Calculations on an isolated sheet of ordered In$_{0.5}$Al$_{0.5}$Se with PBE+rVV10L yield a hole conductivity effective mass (directional harmonic mean) of 3.090 m₀. Calculations on MgSn$_{2}$ZnO$_{4}$ [P4/mmm, #123] with PBEsol yield a DOS near E$_{F}$ (about ±0.4 eV) of 0.173 states/eV per atom.